Relaxed structures from a DFT study of AlH(dmap) adsorbed on Ni(111)

They can include metastable forms and reference structures, such as a clean host or a free molecule. Learned potentials proposed many of the starting structures, and made any amorphous part.

A slab (AlC5H13NNi64O, net moment 38.1 μB), relaxed in rev-vdW-DF2 with the first 32 atoms held:
85
Lattice="9.8909 0 0 -4.9455 8.5658 0 0 0 25" pbc="T T F"
Ni 0 0 6
Ni 2.473 0 6
Ni 4.946 0 6
Ni 7.418 0 6
Ni -1.236 2.141 6
Ni 1.236 2.141 6
Ni 3.709 2.141 6
Ni 6.182 2.141 6
Ni -2.473 4.283 6
Ni 0 4.283 6
Ni 2.473 4.283 6
Ni 4.946 4.283 6
Ni -3.709 6.424 6
Ni -1.236 6.424 6
Ni 1.236 6.424 6
Ni 3.709 6.424 6
Ni 0 1.428 8.019
Ni 2.473 1.428 8.019
Ni 4.946 1.428 8.019
Ni 7.418 1.428 8.019
Ni -1.236 3.569 8.019
Ni 1.236 3.569 8.019
Ni 3.709 3.569 8.019
Ni 6.182 3.569 8.019
Ni -2.473 5.71 8.019
Ni 0 5.71 8.019
Ni 2.473 5.71 8.019
Ni 4.946 5.71 8.019
Ni -3.709 7.852 8.019
Ni -1.236 7.852 8.019
Ni 1.236 7.852 8.019
Ni 3.709 7.852 8.019
Ni 1.244 0.71 10.032
Ni 3.713 0.708 10.039
Ni 6.183 0.712 10.037
Ni 8.662 0.712 10.032
Ni 0.01 2.848 10.04
Ni 2.479 2.849 10.035
Ni 4.945 2.848 10.042
Ni 7.423 2.857 10.042
Ni -1.234 4.99 10.027
Ni 1.24 4.993 10.032
Ni 3.717 4.991 10.03
Ni 6.19 4.992 10.03
Ni -2.468 7.147 10.031
Ni 0.003 7.138 10.026
Ni 2.478 7.136 10.03
Ni 4.956 7.136 10.024
Ni -1.232 2.139 12.035
Ni 6.19 2.139 12.037
Ni 0.005 4.28 12.03
Ni 2.48 4.294 12.029
Ni 4.952 4.28 12.034
Ni -1.221 6.412 12.014
Ni 1.242 6.42 12.03
Ni 3.714 6.42 12.016
Ni 6.177 6.404 12.037
Ni 0.023 8.554 12.038
Ni 2.479 8.564 12.031
Ni 4.936 8.557 12.021
Ni 1.232 2.146 12.06
Ni 3.728 2.148 12.064
Ni -2.469 4.281 12.056
Ni -2.469 8.562 12.111
H 2.486 1.411 12.993
Al -2.562 7.091 13.991
H 4.083 7.629 14.477
H 0.569 0.905 14.929
H 4.481 5.992 15.057
O -1.413 6.833 15.285
C 4.517 7.06 15.314
N -3.97 7.48 15.52
C 1.012 0.375 15.784
H 2.05 0.714 15.905
H 3.926 7.247 16.227
H 6.28 5.651 16.471
C -3.368 6.712 16.644
C -1.843 6.877 16.625
H 0.44 0.608 16.699
H -1.395 4.801 17.019
H -1.576 7.864 17.063
C -1.163 5.789 17.444
H -0.074 5.929 17.413
H -3.819 7.025 17.604
H -1.491 5.814 18.496

A slab (AlC5H13NNi64O, net moment 38.1 μB), relaxed in rev-vdW-DF2 with the first 32 atoms held:
85
Lattice="9.8909 0 0 -4.9455 8.5658 0 0 0 25" pbc="T T F"
Ni 0 0 6
Ni 2.473 0 6
Ni 4.946 0 6
Ni 7.418 0 6
Ni -1.236 2.141 6
Ni 1.236 2.141 6
Ni 3.709 2.141 6
Ni 6.182 2.141 6
Ni -2.473 4.283 6
Ni 0 4.283 6
Ni 2.473 4.283 6
Ni 4.946 4.283 6
Ni -3.709 6.424 6
Ni -1.236 6.424 6
Ni 1.236 6.424 6
Ni 3.709 6.424 6
Ni 0 1.428 8.019
Ni 2.473 1.428 8.019
Ni 4.946 1.428 8.019
Ni 7.418 1.428 8.019
Ni -1.236 3.569 8.019
Ni 1.236 3.569 8.019
Ni 3.709 3.569 8.019
Ni 6.182 3.569 8.019
Ni -2.473 5.71 8.019
Ni 0 5.71 8.019
Ni 2.473 5.71 8.019
Ni 4.946 5.71 8.019
Ni -3.709 7.852 8.019
Ni -1.236 7.852 8.019
Ni 1.236 7.852 8.019
Ni 3.709 7.852 8.019
Ni 1.238 0.708 10.04
Ni 3.712 0.714 10.038
Ni 6.191 0.708 10.031
Ni 8.663 0.708 10.035
Ni 2.48 2.848 10.026
Ni 0.007 2.851 10.032
Ni 4.947 2.851 10.027
Ni 7.421 2.853 10.033
Ni -1.231 4.994 10.032
Ni 1.241 4.995 10.021
Ni 3.715 5.002 10.029
Ni 6.186 5 10.034
Ni -2.472 7.134 10.041
Ni 0.01 7.134 10.033
Ni 2.488 7.129 10.041
Ni 4.95 7.133 10.035
Ni 2.493 0.005 12.035
Ni 7.412 0.007 12.025
Ni -1.231 2.142 12.031
Ni 1.239 2.139 12.033
Ni 3.711 2.141 12.049
Ni 6.188 2.138 12.031
Ni -2.466 4.281 12.03
Ni 0.002 4.28 12.029
Ni 2.456 4.261 12.02
Ni 4.96 4.259 12.016
Ni -1.229 6.419 12.03
Ni 1.243 6.415 12.024
Ni 0.007 8.563 12.029
Ni 0.006 0.011 12.065
Ni -3.692 6.421 12.073
Ni 3.722 6.422 12.133
H 4.922 7.167 13.016
Al 3.501 4.925 13.99
H 0.71 6.614 14.464
H 0.584 4.271 14.87
H 2.067 7.582 15.098
O 4.546 4.353 15.27
C 1.393 6.744 15.32
N 2.176 5.505 15.518
C 1.245 4.37 15.744
H 1.808 3.434 15.862
H 0.799 6.969 16.224
H 3.626 6.636 16.518
H 0.639 4.553 16.649
C 4.174 4.552 16.614
C 3.12 5.666 16.658
H 3.733 3.615 17.016
H 5.86 5.826 17.068
H 6.126 4.098 17.407
C 5.389 4.911 17.459
H 2.566 5.692 17.614
H 5.113 5.07 18.513

A slab (AlC5H13NNi64O, net moment 38.1 μB), relaxed in rev-vdW-DF2 with the first 32 atoms held:
85
Lattice="9.8909 0 0 -4.9455 8.5658 0 0 0 25" pbc="T T F"
Ni 0 0 6
Ni 2.473 0 6
Ni 4.946 0 6
Ni 7.418 0 6
Ni -1.236 2.141 6
Ni 1.236 2.141 6
Ni 3.709 2.141 6
Ni 6.182 2.141 6
Ni -2.473 4.283 6
Ni 0 4.283 6
Ni 2.473 4.283 6
Ni 4.946 4.283 6
Ni -3.709 6.424 6
Ni -1.236 6.424 6
Ni 1.236 6.424 6
Ni 3.709 6.424 6
Ni 0 1.428 8.019
Ni 2.473 1.428 8.019
Ni 4.946 1.428 8.019
Ni 7.418 1.428 8.019
Ni -1.236 3.569 8.019
Ni 1.236 3.569 8.019
Ni 3.709 3.569 8.019
Ni 6.182 3.569 8.019
Ni -2.473 5.71 8.019
Ni 0 5.71 8.019
Ni 2.473 5.71 8.019
Ni 4.946 5.71 8.019
Ni -3.709 7.852 8.019
Ni -1.236 7.852 8.019
Ni 1.236 7.852 8.019
Ni 3.709 7.852 8.019
Ni 1.239 0.708 10.04
Ni 3.712 0.714 10.038
Ni 6.19 0.708 10.031
Ni 8.663 0.708 10.035
Ni 2.48 2.848 10.025
Ni 0.007 2.852 10.032
Ni 4.947 2.851 10.027
Ni 7.421 2.853 10.033
Ni -1.231 4.994 10.032
Ni 1.241 4.996 10.02
Ni 3.715 5.002 10.029
Ni 6.186 5 10.034
Ni -2.472 7.134 10.041
Ni 0.009 7.135 10.033
Ni 2.488 7.129 10.041
Ni 4.95 7.133 10.035
Ni 2.494 0.005 12.035
Ni 7.411 0.007 12.024
Ni -1.231 2.142 12.031
Ni 1.239 2.139 12.033
Ni 3.711 2.141 12.049
Ni 6.188 2.138 12.031
Ni -2.466 4.282 12.03
Ni 0.002 4.28 12.03
Ni 2.455 4.262 12.02
Ni 4.959 4.26 12.017
Ni -1.229 6.42 12.03
Ni 1.243 6.416 12.024
Ni 0.007 8.563 12.028
Ni 0.006 0.012 12.065
Ni -3.692 6.422 12.073
Ni 3.722 6.423 12.132
H 4.921 7.167 13.016
Al 3.489 4.933 13.991
H 0.739 6.692 14.465
H 0.556 4.355 14.875
H 2.122 7.628 15.092
O 4.52 4.337 15.272
C 1.427 6.808 15.319
N 2.179 5.551 15.519
C 1.22 4.439 15.748
H 1.76 3.49 15.867
H 0.842 7.051 16.224
H 3.658 6.647 16.514
C 4.154 4.55 16.616
H 0.621 4.639 16.653
C 3.129 5.69 16.657
H 3.69 3.625 17.021
H 5.871 5.783 17.064
H 6.095 4.05 17.409
C 5.379 4.881 17.458
H 2.576 5.733 17.613
H 5.107 5.05 18.512

A slab (AlC5H13NNi64O, net moment 38.3 μB), relaxed in rev-vdW-DF2 with the first 32 atoms held:
85
Lattice="9.8909 0 0 -4.9455 8.5658 0 0 0 25" pbc="T T F"
Ni 0 0 6
Ni 2.473 0 6
Ni 4.946 0 6
Ni 7.418 0 6
Ni -1.236 2.141 6
Ni 1.236 2.141 6
Ni 3.709 2.141 6
Ni 6.182 2.141 6
Ni -2.473 4.283 6
Ni 0 4.283 6
Ni 2.473 4.283 6
Ni 4.946 4.283 6
Ni -3.709 6.424 6
Ni -1.236 6.424 6
Ni 1.236 6.424 6
Ni 3.709 6.424 6
Ni 0 1.428 8.019
Ni 2.473 1.428 8.019
Ni 4.946 1.428 8.019
Ni 7.418 1.428 8.019
Ni -1.236 3.569 8.019
Ni 1.236 3.569 8.019
Ni 3.709 3.569 8.019
Ni 6.182 3.569 8.019
Ni -2.473 5.71 8.019
Ni 0 5.71 8.019
Ni 2.473 5.71 8.019
Ni 4.946 5.71 8.019
Ni -3.709 7.852 8.019
Ni -1.236 7.852 8.019
Ni 1.236 7.852 8.019
Ni 3.709 7.852 8.019
Ni 1.244 0.708 10.041
Ni 3.709 0.709 10.027
Ni 6.188 0.706 10.029
Ni 8.658 0.707 10.038
Ni 4.95 2.849 10.033
Ni 0.007 2.855 10.033
Ni 2.478 2.859 10.04
Ni 7.424 2.852 10.033
Ni -1.228 5 10.026
Ni 1.243 4.995 10.031
Ni 3.714 4.995 10.034
Ni 6.188 4.997 10.029
Ni -2.468 7.139 10.03
Ni 0.014 7.129 10.03
Ni 2.476 7.134 10.037
Ni 4.945 7.132 10.042
Ni 4.945 0.009 12.016
Ni 7.425 0.012 12.038
Ni -1.229 2.138 12.035
Ni 1.242 2.137 12.033
Ni 3.716 2.136 12.03
Ni 6.189 2.137 12.033
Ni -2.466 4.279 12.02
Ni -0.007 4.269 12.021
Ni 4.968 4.271 12.028
Ni -3.702 6.421 12.029
Ni -1.247 6.422 12.041
Ni -4.939 8.563 12.038
Ni 2.485 4.265 12.059
Ni 1.243 6.416 12.102
Ni 3.73 6.424 12.064
Ni -2.467 8.561 12.055
H 2.466 5.716 12.995
Al -0.057 7.092 13.994
H -1.961 4.492 14.507
H 0.327 3.982 14.566
H -2.627 5.926 15.33
O 0.442 8.17 15.276
C -1.891 5.115 15.412
C 0.446 4.551 15.502
H 1.476 4.921 15.55
N -0.521 5.68 15.512
H 2.474 6.618 16.087
H -2.111 4.495 16.298
H 0.251 3.885 16.361
C 0.607 7.654 16.576
C -0.401 6.5 16.757
C 2.075 7.313 16.84
H 2.671 8.233 16.773
H -1.389 6.951 16.927
H 0.312 8.433 17.308
H -0.165 5.849 17.616
H 2.213 6.876 17.841

A slab (AlC5H13NNi64O, net moment 38.3 μB), relaxed in rev-vdW-DF2 with the first 32 atoms held:
85
Lattice="9.8909 0 0 -4.9455 8.5658 0 0 0 25" pbc="T T F"
Ni 0 0 6
Ni 2.473 0 6
Ni 4.946 0 6
Ni 7.418 0 6
Ni -1.236 2.141 6
Ni 1.236 2.141 6
Ni 3.709 2.141 6
Ni 6.182 2.141 6
Ni -2.473 4.283 6
Ni 0 4.283 6
Ni 2.473 4.283 6
Ni 4.946 4.283 6
Ni -3.709 6.424 6
Ni -1.236 6.424 6
Ni 1.236 6.424 6
Ni 3.709 6.424 6
Ni 0 1.428 8.019
Ni 2.473 1.428 8.019
Ni 4.946 1.428 8.019
Ni 7.418 1.428 8.019
Ni -1.236 3.569 8.019
Ni 1.236 3.569 8.019
Ni 3.709 3.569 8.019
Ni 6.182 3.569 8.019
Ni -2.473 5.71 8.019
Ni 0 5.71 8.019
Ni 2.473 5.71 8.019
Ni 4.946 5.71 8.019
Ni -3.709 7.852 8.019
Ni -1.236 7.852 8.019
Ni 1.236 7.852 8.019
Ni 3.709 7.852 8.019
Ni 1.245 0.712 10.034
Ni 3.722 0.71 10.035
Ni 6.187 0.712 10.034
Ni 8.657 0.708 10.034
Ni 4.957 2.849 10.029
Ni 7.413 2.845 10.041
Ni 0.002 2.851 10.031
Ni 2.479 2.856 10.027
Ni -1.234 4.99 10.034
Ni 1.244 4.995 10.037
Ni 3.71 4.994 10.025
Ni 6.189 4.993 10.021
Ni -2.465 7.135 10.034
Ni 0.008 7.14 10.041
Ni 2.479 7.138 10.039
Ni 4.951 7.133 10.031
Ni -1.214 2.141 12.024
Ni 1.244 2.138 12.031
Ni 3.695 2.143 12.018
Ni -2.471 4.28 12.026
Ni 0.006 4.278 12.029
Ni 2.483 4.282 12.046
Ni 4.95 4.309 12.019
Ni -3.698 6.424 12.03
Ni -1.231 6.419 12.032
Ni 1.244 6.404 12.035
Ni 3.719 6.424 12.032
Ni -4.933 8.559 12.031
Ni -2.463 8.561 12.031
Ni 6.188 2.131 12.131
Ni 0.003 8.551 12.074
Ni 2.494 8.555 12.064
H 6.228 0.718 13.016
Al 5.021 3.083 13.992
H -1.911 4.455 14.477
H 6.107 5.868 14.872
H 8.024 2.791 15.114
O 3.958 2.536 15.269
C -2.187 3.818 15.333
N 6.238 3.86 15.524
C 5.815 5.266 15.745
H 4.724 5.323 15.858
H -1.675 4.189 16.238
H 6.36 2.026 16.527
C 4.325 2.737 16.614
C 5.838 2.988 16.663
H 6.301 5.668 16.652
H 3.793 3.63 17.009
H 4.434 0.63 17.077
H 2.852 1.378 17.405
C 3.937 1.534 17.461
H 6.166 3.435 17.62
H 4.218 1.678 18.516

A slab (AlC5H13NNi64O, net moment 38.9 μB), relaxed in rev-vdW-DF2 with the first 32 atoms held:
85
Lattice="9.8909 0 0 -4.9455 8.5658 0 0 0 25" pbc="T T F"
Ni 0 0 6
Ni 2.473 0 6
Ni 4.946 0 6
Ni 7.418 0 6
Ni -1.236 2.141 6
Ni 1.236 2.141 6
Ni 3.709 2.141 6
Ni 6.182 2.141 6
Ni -2.473 4.283 6
Ni 0 4.283 6
Ni 2.473 4.283 6
Ni 4.946 4.283 6
Ni -3.709 6.424 6
Ni -1.236 6.424 6
Ni 1.236 6.424 6
Ni 3.709 6.424 6
Ni 0 1.428 8.019
Ni 2.473 1.428 8.019
Ni 4.946 1.428 8.019
Ni 7.418 1.428 8.019
Ni -1.236 3.569 8.019
Ni 1.236 3.569 8.019
Ni 3.709 3.569 8.019
Ni 6.182 3.569 8.019
Ni -2.473 5.71 8.019
Ni 0 5.71 8.019
Ni 2.473 5.71 8.019
Ni 4.946 5.71 8.019
Ni -3.709 7.852 8.019
Ni -1.236 7.852 8.019
Ni 1.236 7.852 8.019
Ni 3.709 7.852 8.019
Ni 1.238 0.717 10.021
Ni 0.008 2.849 10.033
Ni 2.471 2.85 10.02
Ni 7.424 2.847 10.031
Ni 4.955 2.853 10.014
Ni -1.229 4.993 10.024
Ni 3.713 4.989 10.026
Ni 6.189 4.995 10.034
Ni -2.469 7.138 10.013
Ni 0.007 7.148 10.045
Ni 2.474 7.141 10.032
Ni 4.952 7.141 10.025
Ni 3.732 0.696 10.061
Ni 6.179 0.706 10.054
Ni 8.641 0.7 10.065
Ni 1.241 5.015 10.057
Ni -1.222 2.15 12.035
Ni 3.717 2.177 12.001
Ni 6.187 2.183 12.024
Ni -2.465 4.277 12.033
Ni 0.003 4.264 12.027
Ni 2.483 4.272 12.025
Ni 4.955 4.283 12.034
Ni -1.271 6.399 11.99
Ni 3.753 6.399 12.003
Ni 6.184 6.416 12.03
Ni -2.516 8.543 12.031
Ni -4.93 8.564 12.034
Ni 7.463 0.02 12.088
Ni 1.248 2.132 12.053
Ni 1.246 6.377 12.066
Ni 4.883 0.04 12.195
O 1.275 7.797 13.441
Al 3.295 0.892 13.982
H -0.815 6.313 14.241
H 3.575 7.303 14.671
C 1.438 7.534 14.847
H 1.277 6.45 14.991
H 8.008 0.383 15.119
H 3.026 1.998 15.12
H -2.381 6.49 15.059
C -1.298 6.624 15.182
C 2.858 7.878 15.278
N -1.019 8.051 15.467
H 5.558 0.832 15.582
C 0.442 8.312 15.704
H -0.936 5.982 16.005
H 3.016 7.627 16.339
H -2.835 8.348 16.52
C -1.754 8.415 16.707
H 0.666 8.059 16.757
H 3.431 0.879 16.994
H -1.48 7.72 17.519
